Simulation summary

Task: estimate the r2SCAN+U result for CsVS2O8 (P-3, trigonal).
Answer: net magnetic moment 0.17 μB/atom

Q: What does r2SCAN+rVV10 give for Rb2CoS2 (Ibam)?
A: The net magnetic moment is 0.00 μB/atom.

Q: What does r2SCAN+U give for O3-sodium chromite?
A: The net magnetic moment is 0.00 μB/atom.

Q: What does r2SCAN+U give for MnBa2SbO6 (I4/mmm, tetragonal)?
A: The net magnetic moment is 0.40 μB/atom.

Task: estimate the r2SCAN+U result for Cr2Sr2BaO8 (C2, monoclinic).
Answer: net magnetic moment 0.15 μB/atom

Q: What does r2SCAN+U give for V3SrO7 (Pnma, orthorhombic)?
A: The net magnetic moment is 0.00 μB/atom.

Q: What does r2SCAN+U give for Mn(SeO3)2 (manganese(IV) selenite) (P2_1/c, monoclinic)?
A: The net magnetic moment is 0.33 μB/atom.

Q: What does r2SCAN+U give for K2VO8P2 (P4bm, tetragonal)?
A: The net magnetic moment is 0.00 μB/atom.